Calculations on aluminum substituting for tin in intermetallic Th2Sn3Bi3 in R-3m (sublattice concentration 1/12) with DFT-r2SCAN yield a substitution energy of 0.33 eV.